the gas-phase dissociation NbS⁻ → Nb + S⁻ | ωB97M-V//ωB97X-D3(BJ) (remark: not checked against measurements; unsure, as CCSD(T) disagrees; a ground state's spin is unsure; spin-contaminated) | ΔE$_{diss}$(0 K): 4.33 eV